Computed values

Calculations on the reaction Zn* + PEt3(g) → Zn(PEt3)* at a top Zn atom (originally bonded to 4 Cl) on δ-ZnCl2 (100) slab (1.82 nm² cell) with rev-vdW-DF2//r2SCAN+rVV10 (remark: not checked against measurements) yield a reaction energy of the ligand's uptake of -1.17 eV.
With optB88-vdW on rev-vdW-DF2 geometries, we obtain for an ordered monolayer of the amine C18H39N (R-NH2 → RNH2*, R = octadecyl) on bare GaN(10-10) (remark: not checked against measurements; a small difference, which magnifies errors; at one density or more, protons moved, so the layer isn't quite the equation's product) a ΔE per added molecule (2.43 → 3.04 molecules/nm², ΔE < 0 favorable) of -4.5 eV and a ΔE per added molecule (3.04 → 4.06 molecules/nm², ΔE < 0 favorable) of -3.6 eV.
With rev-vdW-DF2 on r2SCAN+rVV10 geometries, we obtain for the reaction Sn-O + H2 → Sn-H + H-O of one molecule with one Sn-O bond in non-crystalline SnO2 (lowest found in a search over such bonds) (remark: barely checked against measurements; a learned potential made the glass; probably about 0.2 eV too low, to judge by coupled cluster on molecules; the search is unsure in glasses with a metal; reducing the cations instead may be far more favourable; the attacked bond doesn't fully break; the H passes by way of another atom) a barrier height ΔE‡ relative to the infinitely separated molecule and glass of 0.80 eV.
With RPBE molecular dynamics, we obtain for one impact of a neutral 4 eV Xe atom on pristine Pt(111) (incident at 45° from the normal, on a line that passes 0.89 Å from Pt at the top and 1.11 Å from Pt at the top, slab at 0 K) (remark: not checked against measurements; one trajectory, not a mean) an exit energy of the reflected Xe of 2.67 eV and a scattered Xe energy normalized to its incident energy of 66.8 %.
Calculations on N on O's site next to interstitial H in cubic Y2O3 [Ia-3] (charge +1, spin 1/2, about C1 symmetry, nucleus: O with 4 Y at 2.17 to 2.35 Å, 4.6 Å from the atom with the most spin) with DD-PBE0 on HSE06 geometries (remark: this charge is never the stable one) yield a ¹⁷O Fermi contact term of -2.34 MHz, an axial component of the ¹⁷O hyperfine tensor, (A∥ − A_iso)/2 of -1.94 MHz, a ¹⁷O quadrupolar coupling constant CQ of -0.77 MHz and a Voronoi spin population of the atom of 0.011 electrons.
Calculations on an O atom (bonded to 1 In and 4 Zn; to 1 In and 3 Zn without the defect; 2.89 Å from the defect) at interstitial H (charge -1; as H on metal; nearest metals Zn at 1.6 Å, In at 2.0 Å, Zn at 2.7 Å, Zn at 2.8 Å and Zn at 3.1 Å) in amorphous multicomponent oxide with In, Ga and Zn cations in a mole ratio of 4:2:3 with HSE06 on r2SCAN geometries (remark: such values missed their lab check; a learned potential made the glass; usually not the lowest form at this charge; includes a lasting rearrangement of the glass) yield a NQCC C_Q for ¹⁷O of 1.00 MHz.
Calculations on Sn at the coincidence interface of Rh(111) with Si-terminated 3C-SiC(111) (substituting on the most open Rh site, one solute atom per 0.75 nm², matched at 4:3 surface cells, rotated by 30°, SiC strained by 0.7% and 0.7%) with r²SCAN (remark: not checked against measurements; an idealized interface, with no sites tried inside the SiC) yield an energy change on moving the solute from a substitutional site in bulk Rh to the segregation site of 0.42 eV.
Calculations on the Cl_O–Zr_Al pair in α-alumina [R-3c] (charge +1, spin 1/2, about C1 symmetry, nucleus: O with 3 Al at 1.83 to 1.95 Å and 1 Zr at 2.09 Å, 2.09 Å from the atom with the most spin) with r2SCAN on HSE06 geometries (remark: in a test radical the isotropic part was over 25% off the all-electron value) yield a ¹⁷O Fermi contact term of -9.50 MHz and an axial component of the ¹⁷O hyperfine tensor, (A∥ − A_iso)/2 of -5.69 MHz.
Calculations on the O_N–O_N pair in cubic boron nitride (charge 0, Cs symmetry, atom: the defect's O with the shorter distance to its nearest B, with 3 B as neighbours) with PBEsol at r2SCAN's lattice yield an ωE (stiffest axis, all other atoms clamped) of 832 1/cm.
With ωB97M-V/C-PCM//B3LYP-D4 with no outer waters, we obtain for [Bi(C2O4)(H2O)6]^+ + C2O4^2- = [Bi(C2O4)2(H2O)3]^- + 3 H2O (aqueous) (ligand, in any protonation state: oxalate) (remark: the same calculation in ωB97M-V/SMD missed its lab check) a log stability constant (log₁₀ K) at 25 °C of 22.9.
Calculations on an added fluorine atom in amorphous Ir45Ta55 (in one cell, at the most stable site, with nearby atoms Ta 2.12, Ta 2.13, Ta 2.15, Ta 2.67 Å away, without zero-point energy) with r²SCAN (remark: not checked against measurements; a learned potential made the glass) yield a solution energy Es per dissolved atom at the energetically preferred site, from F2 gas of -3.06 eV.
Calculations on an O atom (bonded to 3 In and 1 Zn; 1.86 Å from the defect) at an O vacancy (charge +2; the missing O was bonded to 2 In and 2 Zn; nearest metals In at 2.1 Å, Zn at 2.4 Å, In at 2.6 Å, Zn at 2.8 Å and Zn at 2.8 Å) in amorphous multicomponent oxide with In, Ga and Zn cations in a mole ratio of 5:1:3 with HSE06 on r2SCAN geometries (remark: such values missed their lab check; a learned potential made the glass; includes a lasting rearrangement of the glass) yield a NQCC C_Q for ¹⁷O of 2.66 MHz.
With LAK with a full core hole on r2SCAN geometries, we obtain for the O atom (of those within 4 Å) whose 1s level changes most at an O vacancy (charge 0) in amorphous indium gallium oxide with an atomic In:Ga ratio of 1:1 (remark: such values missed their lab check; a learned potential made the glass; some sites may ionize in a larger cell; some sites aren't minima in HSE06; some sites include a lasting rearrangement of the glass) an onset energy of oxygen K-shell absorption (0.25 Mb crossing, 1 eV spectral broadening, calibrated with the measured ZnO peak, average of the 3 atoms with bonds to 2 In and 2 Ga) of 531.46 eV, a 3-site average of the K-shell photoabsorption threshold Eth of O in 3-fold In coordination (0.25 Mb crossing, 1 eV smearing, calibrated to the experimental ZnO peak position) of 531.34 eV, an onset energy of oxygen K-shell absorption (0.25 Mb crossing, 1 eV spectral broadening, calibrated with the measured ZnO peak, average of the 3 atoms with bonds to 3 In and 1 Ga) of 531.53 eV, an onset energy of oxygen K-shell absorption (0.25 Mb crossing, 1 eV spectral broadening, calibrated with the measured ZnO peak, average of the 5 atoms with bonds to 1 In and 2 Ga) of 532.12 eV, an E_centroid (O K-edge XAS, 528–548 eV, 1 eV broadening, calibrated to expt. ZnO peak, avg. of 32 sites) of 538.50 eV and a lowest O K-edge XAS centroid among 32 sites (528–548 eV window, 1 eV broadening, aligned to the experimental peak of ZnO) of 537.92 eV.
Calculations on the Si_Hf–Si_Hf pair in hafnium oxide [Pca2_1] (charge +1, spin 1/2, about C1 symmetry, nucleus: Si with 4 O at 1.64 to 1.67 Å, part of the defect, 2.84 Å from the atom with the most spin) with PBEsol on HSE06 geometries (remark: a lower, rearranged state exists; the electron may be partly the host's own) yield a Voronoi spin population of the atom of -0.002 electrons.
With HSE06 on r2SCAN geometries, we obtain for 3C-SiC (space group F-43m) doped with 1.5×10²¹ cm⁻³ Mg occupying 3.12% of the C sites (periodic array of neutral dopants, at the undoped r2SCAN lattice, site symmetry 3m, no spin-orbit coupling) (remark: not checked against measurements; another form is close in energy, and other methods may prefer it) a calculated band center of the second-lowest in-gap dopant band relative to E_VBM of 1.73 eV, a calculated minimum energy of the second-lowest defect band within the gap, measured from the valence-band edge of 1.60 eV, a calculated highest energy of the second in-gap impurity band from the bottom above the top of the valence band of 1.81 eV, a filling fraction of the second-lowest in-gap impurity band of 100 %, a Mg character of the second-lowest impurity band in the band gap of 4 % and a Mg-neighbor share of the second-lowest in-gap impurity band of 40 %.
With r2SCAN+rVV10//rev-vdW-DF2, we obtain for PF3-precovered Mo(110) (3.6 PF3 per nm²) with adsorbed HCO (1.12 nm² cell) (remark: the same calculation in rev-vdW-DF2 missed its lab check on clean surfaces) a formation energy referenced to gas-phase CH4, H2O and H2 of 0.30 eV and a change in adsorption energy relative to the clean surface (positive = weaker binding) of 0.06 eV.